DFT results

At the RPBE ΔSCF on r²SCAN+rVV10 geometries level, a surface Cu atom (bonded to 9 Cu, and to O of the adsorbate; 0.1 Å above the adsorbate-free surface's top heavy atom; one of 7 alike) beside the adsorbed product of the step RuO4 → RuO3* + O* on bare Cu(111) (coverage 1.14 per nm²) (remark: its lab check passed, but had no case like this; the product may have lower forms) shows a Cu 2p3/2 core-level binding energy (CLBE, Fermi-level reference, aligned to one measured peak) of 932.45 eV and a copper 2p3/2 core-electron binding energy shift (ΔCEBE) from the same level in the substrate of -0.36 eV.